First-principles data

AuSO4 (No. 2) (calculated at 300 K) was studied in r2SCAN+rVV10, where its frequency below which heat is carried (90%) equals 195 cm-1.